Ga4HfSn2GeO14 (space group P1) / HSE06 / average volume per atom 10.8 Å³ per atom
Mn2HF3 (space group P2/m) / r²SCAN+U / magnetization M 0.00 μB/atom
AlGe2Si2As (space group Imm2) / HSE06 / calculated minimum direct band gap 1.26 eV
TiVO3 (space group R-3) / r²SCAN, at 300 K with vibrations / phonon-corrected volume V at room temperature from the r2SCAN meta-GGA 10.38 Å³ per atom
V2CO (space group R-3m) / r2SCAN / average volume per atom 9.3 Å³ per atom
Ag2InGaTe2Se2 (space group C2), temperature: 900, bands: hse06, carriers: holes, doping: 19 / perturbation theory (r²SCAN) / ε_inf specified in the AMSET settings 8.9
CaFe3Ti4O12 (space group R3) / r²SCAN+U, with HSE06's ε∞ / highest Γ-point phonon frequency including LO–TO splitting 785 cm-1 / largest principal refractive index 2.41
Zn2InPS2 (space group Imm2) / r²SCAN+rVV10 / average volume per atom 21.4 Å³ per atom